Calculated properties

At the B2GP-PLYP-D3(BJ)//ωB97X-D3(BJ) level, the gas-phase dissociative ionization e⁻ + Zr(NH2)2(NMe2) → Zr(NH2)2⁺ + NMe2 + 2 e⁻ (remark: not checked against measurements) shows a thermodynamic threshold (T = 0 K) of 10.06 eV.
According to CCSD(T)//ωB97X-D3(BJ), the gas-phase dissociative electron attachment e⁻ + SH(OiPr) → S(OiPr)⁻ + H (remark: not checked against measurements) has a thermodynamic threshold (T = 0 K) of 1.56 eV.